First-principles data

HLE17 predicts that Sn4GeSi3 (space group P1) has an electronic density of states near the Fermi level (within about 0.4 eV) of 0.065 states/eV per atom. LDA predicts that MgCdZn2Te4 (space group R3m) (remark: doubtful: it includes the strain energy of another functional's geometry) has a ΔE_f of -0.37 eV per atom. LDA gives the (110) facet of NiSbAs (space group Pmn2₁, orthorhombic) (8.9 Å thick layer) a calculated E_g of 0.00 eV. HSE06 gives neutral interstitial oxygen (Oᵢ) in Y₅Ni₂Te (space group Fmmm, orthorhombic) (vs. pure elements, 32 atoms/cell) (remark: doubtful: it includes the strain energy of another functional's geometry) a defect formation energy of -5.08 eV. r²SCAN predicts that beryllium-site gold (Au_Be) in NaLiBe₂P₂ (space group P3̄m1, trigonal) (1 out of 8) has a lattice constant a of 3.703 Å, a lattice parameter c of 8.164 Å, a doped-site bond distance d_avg, averaged over the 3 nearest neighbours of 2.338 Å and a lattice volume change on a per-atom basis of 4.136 %. rev-vdW-DF2 gives aluminum-site silicon (Si_Al) (site 2 of 3) in InAl₃P₄ (space group Pm, monoclinic) (1 out of 12) (remark: doubtful: it includes the strain energy of another functional's geometry) a substitutional energy of 2.08 eV. PBEsol predicts that Au (space group C2/m) (remark: doubtful) has an electronic density of states near the Fermi level (within about 0.4 eV) of 0.249 states/eV per atom. r2SCAN-L predicts that nickel-site gold (Au_Ni) (site 2 of 2) in Ni₆InSn (space group P6̄m2, hexagonal) (1 out of 18) has an electronic density of states near the Fermi level (within about 0.4 eV) of 0.971 states/eV per atom. HSE06 predicts that a neutral indium self-interstitial (Inᵢ) in Ag₉In₂Bi (space group P4/mmm, tetragonal) (vs. pure elements, 24 atoms/cell) (remark: doubtful: it includes the strain energy of another functional's geometry) has a defect formation energy of 2.33 eV. r²SCAN gives a neutral Zn-on-Ge antisite in BaAuZn2Ge (space group I4mm) (25-atom cell) an electronic density of states near the Fermi level (within about 0.4 eV) of 0.361 states/eV per atom. r²SCAN predicts that Zr₂V₃Ru (space group P6₃/mmc, hexagonal) has an atomic volume of 16.5 Å^3/atom. r²SCAN gives the (110) facet of Heusler YPd₂Sn (7.1 Å thick layer) an electronic density of states near the Fermi level (within about 0.2 eV) of 0.381 states/eV per atom.